The sulfur-indium pair (S(Ge)–In(Ge)) in diamond-cubic germanium [Fd-3m, cubic] (at the measured lattice, charge 0, spin 1/2, about C3v symmetry, nucleus: Ge with 3 Ge at 2.45 Å and 1 S at 2.47 Å, with the most spin, mean of 3 alike) was studied in r2SCAN on HSE06 geometries (remark: the cell is far too small for this state; sensitive to the k-mesh; the isotropic part lacks core polarization), where its isotropic component of the germanium-73 hyperfine tensor equals -53.8 MHz and its ⁷³Ge anisotropic hf coupling A_aniso (A∥ = A_iso + 2A_aniso) equals -5.66 MHz.

A surface Zn atom (bonded to 3 O, and to O of the adsorbate; 1.4 Å below the adsorbate-free surface's top heavy atom) beside the adsorbed product of the step O-GaMe2* + H2O → O-GaMe(OH)* + CH4 (earlier: GaMe3 binds at O-H and loses Me as CH4) on hydroxylated wurtzite ZnO(0001), with 5.6 bridging OH per nm² (coverage 0.92 per nm²) was studied in r2SCAN on r2SCAN+rVV10 geometries (remark: the slab has an unscreened polarization field; the product may have lower forms), where its ground-state Bader charge of Zn equals 1.29 e and its net Bader charge of the core-ionized zinc atom, core-hole charge included equals 1.88 e.

Au on Si's site in 3C-SiC [F-43m] (3C polytype, charge 0, spin 3/2, about Td symmetry, nucleus: C with 3 Si at 1.85 Å and 1 Au at 2.12 Å, 2.12 Å from the atom with the most spin, mean of 4 alike) was studied in HSE06, where its A(¹³C) principal value (smallest in magnitude) equals 1.31 MHz, its principal ¹³C hyperfine coupling constant of intermediate magnitude equals 1.31 MHz, its ¹³C hyperfine tensor eigenvalue with the largest absolute value equals 33.7 MHz and its part of the ¹³C hyperfine constant a_iso due to core-electron spin polarization equals -14.7 MHz.

One impact of a neutral 25 eV H atom on bare Si(100), with buckled dimers (p(2×2)) (incident along the normal, on a line that passes 1.79 Å from Si at the top and 0.84 Å from Si 1.4 Å below the top, slab at 0 K, depths below the host's highest atom, negative above it) was studied in r2SCAN molecular dynamics (remark: the pseudopotentials make the closest collision's repulsion too low; one trajectory, not a mean), where its projectile depth at 0.1 fs equals -2.51 angstrom, its projectile depth at 1 fs equals -1.88 angstrom, its projectile depth at 1.9 fs equals -1.25 angstrom, its projectile depth at 2.8 fs equals -0.62 angstrom, its projectile depth at 3.7 fs equals 0.01 angstrom and its projectile depth at 4.6 fs equals 0.64 angstrom.

The reaction I* + H* → HI(g) (recombinative desorption) at two top atoms that face each other across a trough (Ge-I and Ge-H) on otherwise hydrogen-covered silicon (110) surface (A = 1.25 nm² per surface cell) was studied in r2SCAN+rVV10, where its zero-point energy correction to the reaction energy to the separated products equals -0.09 eV.

The reaction O(g) → O(surface) on clean GaAs(110) surface after uptake of 26.6 O atoms/nm² (surface area of 1.35 nm² per cell) was studied in RPBE//r2SCAN+rVV10 (remark: r2SCAN+rVV10 missed its lab check on metals; a rebuilt layer, which a real surface needn't reach), where its ΔEr averaged over coverage from 0 to this value equals -4.85 eV.

A B atom (in BI; bonded to I, and to 3 Cu of the surface) of reacted BI3 (split into BI (on Cu) and 2 × I (on Cu)) on bare Cu(111) (coverage 1.14 per nm²) was studied in RPBE ΔSCF on r2SCAN+rVV10 geometries (remark: its lab check passed, but had no case like this; other products may be lower), where its binding energy of the B 1s photoemission line (zero at the Fermi level, calibrated using one measured line) equals 189.34 eV.

non-polar orthorhombic (Pbcn) HfO2 with Y on 6.25% of the cation sites and W on 3.12% of the cation sites (stress-free, one quasi-random Hf29Y2WO64 cell) was studied in r2SCAN+rVV10, where its effective CN of Y equals 5.8, its average bond length of Y equals 2.220 angstrom, its effective CN of Hf equals 5.8, its average bond length of Hf equals 2.079 angstrom, its effective CN of W equals 5.6 and its average bond length of W equals 1.915 angstrom.